First-principles data

At the r2SCAN+rVV10 level, Cmcm ScGe(010) on P-3m1 CaO2H2(0001) shows a minimum interfacial distance of 2.21 Å and a dipole potential step across the interface of 2.55 eV. According to r2SCAN+rVV10, a cubic scandium arsenide (100)/hexagonal molybdenum disulfide (0001) stack has a minimum interfacial distance of 3.20 Å and a dipole potential step across the interface of -0.209 eV. At the r2SCAN+rVV10 level, a cubic cobalt disilicide (110)/triclinic HZO(001) [baddeleyite (001)] stack shows a minimum interfacial distance of 1.67 Å and a dipole potential step across the interface of 0.244 eV. According to r2SCAN+rVV10, a face-centered cubic gold(111)/tin selenide (100) (Pnma) stack has a minimum interfacial distance of 2.76 Å and a dipole potential step across the interface of 0.932 eV. According to r2SCAN+rVV10, a body-centered cubic tungsten(110)/double perovskite tricalcium tungstate (001) stack, coincidence cell 3 has a minimum interfacial distance of 1.96 Å and a dipole potential step across the interface of 1.65 eV. According to r2SCAN+rVV10, a cubic Mo3Ge(100)/orthorhombic ruthenium diantimonide (101) stack has a minimum interfacial distance of 2.64 Å and a dipole potential step across the interface of -0.802 eV. At the r2SCAN+rVV10 level, a rhombohedral NaInS2(10-14)/cubic silicon(100) stack shows a minimum interfacial distance of 2.17 Å. According to r2SCAN+rVV10, a face-centered cubic gold(110)/orthorhombic Sr2PdO3(001) stack has a minimum interfacial distance of 2.30 Å and a dipole potential step across the interface of 2.43 eV. According to r2SCAN+rVV10, a 3C-Ag(100)/cubic MgSe2(100) stack has a minimum interfacial distance of 2.65 Å and a dipole potential step across the interface of -0.645 eV. At the r2SCAN+rVV10 level, P4/mmm FePt(001) on Fd-3m Ge(100) shows a minimum interfacial distance of 2.54 Å and a dipole potential step across the interface of 0.610 eV. At the r2SCAN+rVV10 level, a titanium disilicide (010) (Cmcm)/orthorhombic tetraindium triselenide (100) stack, coincidence cell 2 shows a minimum interfacial distance of 2.56 Å and a dipole potential step across the interface of -1.34 eV. At the r2SCAN+rVV10 level, P4/mmm MnPd(001) on I4/mmm Ba2SnO4(001) shows a minimum interfacial distance of 3.48 Å and a dipole potential step across the interface of 1.40 eV. At the r2SCAN+rVV10 level, a face-centered cubic gold(111)/orthorhombic magnesium tetraboride (100) stack shows a minimum interfacial distance of 2.31 Å and a dipole potential step across the interface of 1.19 eV. At the r2SCAN+rVV10 level, a face-centered cubic gold(110)/tetragonal barium triselenide (100) stack, coincidence cell 3 shows a minimum interfacial distance of 2.49 Å and a dipole potential step across the interface of 0.423 eV. According to r2SCAN+rVV10, a cubic scandium trialuminide (100)/tetragonal BaHfN2(001) stack, coincidence cell 2 has a minimum interfacial distance of 3.58 Å and a dipole potential step across the interface of 2.32 eV. At the r2SCAN+rVV10 level, Pnma HfSi(001) on Pnma P2O5(100) shows a minimum interfacial distance of 2.21 Å and a dipole potential step across the interface of -0.121 eV. At the r2SCAN+rVV10 level, a cubic scandium dodecaboride (111)/orthorhombic germanium monosulfide (100) stack, coincidence cell 2 shows a minimum interfacial distance of 1.95 Å and a dipole potential step across the interface of 1.17 eV. According to r2SCAN+rVV10, a hexagonal ruthenium(0001)/rhombohedral Sb2Te2Se(0001) stack has a minimum interfacial distance of 2.58 Å and a dipole potential step across the interface of 0.826 eV. At the r2SCAN+rVV10 level, a CsCl-type PrMg(100)/orthorhombic strontium zirconate (101) stack, coincidence cell 2 shows a minimum interfacial distance of 2.48 Å and a dipole potential step across the interface of 0.931 eV. At the r2SCAN+rVV10 level, Cmcm ZrSi2(010) on I-42d AgAlSe2(103) shows a minimum interfacial distance of 2.50 Å and a dipole potential step across the interface of -1.47 eV. At the r2SCAN+rVV10 level, a 3C-Ag(111)/triclinic magnesium pyrovanadate (010) stack shows a minimum interfacial distance of 2.32 Å and a dipole potential step across the interface of -0.487 eV. At the r2SCAN+rVV10 level, a hexagonal LaCu2(0001)/γ-Sr2GeSe4(100) stack shows a minimum interfacial distance of 2.84 Å and a dipole potential step across the interface of 0.130 eV. At the r2SCAN+rVV10 level, a hexagonal niobium diselenide (0001)/cubic hafnium oxide (111) stack shows a minimum interfacial distance of 3.25 Å and a dipole potential step across the interface of -0.529 eV. At the r2SCAN+rVV10 level, Fm-3m TiC(100) on Pmn21 Te2SO7(010) shows a minimum interfacial distance of 2.24 Å and a dipole potential step across the interface of -0.180 eV.